Computed values

| Formula | Space group | System | Method | Remark | Result |
|---|---|---|---|---|---|
| Ca4 Mg1 Sr1 | P4/mmm, no. 123 | - | r2SCAN+SOC | doubtful: it includes the strain energy of another functional's geometry | formation energy -0.02 eV atom⁻¹ |
| Sc5PtAu4 | P4/mmm | (110) surface, 4.7 Å film | HSE06 | - | work function 3.71 eV |
| Pt6 Si1 Y2 (001) | C2/m, no. 12 | film 11.7 angstroms in thickness | r²SCAN | - | mean nearest-neighbour distance 2.513 Å; extent of the slab's atomic coordinates along the surface normal 9.355 Å; shortest interatomic distance d_min 2.367 Å |
| Ga1 Ti1 Zn1 Zr1 (100) | I-4m2, no. 119 | film 6.2 angstroms in thickness | PBEsol | - | calculated E_gap 0.00 eV |
| CaAgRhH6 | F-43m | In substituting for Ca, 1 in 8 | HSE06 | - | calculated largest spacing between adjacent energy levels near the Fermi level 2.696 eV; calculated energy gap between occupied and unoccupied states 0.000 eV |
| P2 S6 Ti1 | R3, no. 146 | two-dimensional crystal, 2L | HSEsol | - | ionisation energy 7.03 eV |
| B3 Nb2 Zr2 | C2/m, no. 12 | - | HSE06 | - | cell volume per atom 14.8 Å3/atom |
| L21 FeCo2Ga | - | In_Fe center, 1 in every 8 substituted | PBEsol | - | DOS near EF (about ±0.4 eV) 0.491 states/eV per atom; spin polarization near the Fermi level -0.47 %; total magnetization of the cell 35.19 Bohr magnetons; largest local magnetic moment (spin contribution) 2.786 Bohr magnetons |
| PbSnSTe | P21/m | - | HSE12 | - | calculated E_gap 0.96 eV |
| As1 Ga2 In5 Sb6 | Cm, no. 8 | Al_Ga center (next to 1 As and 3 Sb), 1 in every 6 substituted | r²SCAN | - | cell length a 7.812 Å; b-axis lattice constant 4.503 Å; c lattice constant 25.96 Å; average nearest-neighbor distance at the 4-coordinate dopant site 2.671 Å; atomic volume change ΔΩ/Ω0 0.051 % |
| Ag1 Al1 La4 (110) | P4/mmm, no. 123 | film 8.2 angstroms in thickness | r²SCAN | - | work function 3.09 eV |
| Ba2 H6 Mg1 (111) | Fm-3m, no. 225 | film 18.4 angstroms in thickness | PET-MAD-S 1.6 (machine-learned potential) | - | specific surface energy 0.32 J m-2 |
| Br1 I2 Na3 (110) | I4/mmm, no. 139 | film 9.4 angstroms in thickness | BLYP | doubtful: it includes the strain energy of another functional's geometry | specific surface energy 0.02 J m-2 |
| lacunar spinel V4GaSe8 | F-43m | Fe substituting for V, 6.25% Fe | PBEsol | - | cell length a 10.01 Å; average nearest-neighbor distance at the 9-coordinate dopant site 2.588 Å; atomic volume change ΔΩ/Ω0 -1.070 % |
| Ca1 La1 | P4/nmm, no. 129 | - | WC | doubtful | avg. Fermi velocity vF 2.958 10⁵ m/s |
| Al2 Hf1 Ti2 | P4/mbm, no. 127 | - | PBEsol | - | elastic stiffness c33 184.9 GPa; elastic stiffness c44 101.3 GPa; Poisson's ratio (Hill) 0.217; polycrystalline longitudinal elastic wave velocity vl 6.063 km/s; polycrystalline shear wave velocity 3.644 km/s; Debye temperature from elastic wave velocities 464.6 K |